Computed values

Within optB88-vdW//rev-vdW-DF2, Mo(CO)₆(a) → Mo(CO)₅(a) + CO(a) at the Si-terminated MoSi₂(112) surface, tetragonal polymorph (remark: this method puts whole depositions too far uphill) is found to have a reaction energy for separately adsorbed reactants and products of -0.44 eV.
Ir on In's site in zinc-blende InP [F-43m] (net spin 1 μB at charge +1 and 2 μB at charge 0) was studied in HSE06 (remark: the spin is unsure; such energies were too low in their lab check), where its vertical luminescence energy for conduction-band electron capture, initial defect charge +1 equals 0.47 eV, its optical ionization energy (vertical) for electron detrapping from charge 0 equals 0.83 eV, its vertical emission energy for radiative capture of a hole by the defect in charge state 0 equals 0.52 eV and its vertical optical ionization energy, hole to the valence band, initial charge state +1 equals 0.88 eV.